First-principles data

Calculations on LiMgRh2Zn2 [P1, #1] with HSE12+SOC (remark: doubtful: it includes the strain energy of another functional's geometry) yield a mixing enthalpy with respect to Amm2 MgRhZn and Amm2 LiRhZn of 0.707 meV atom⁻¹.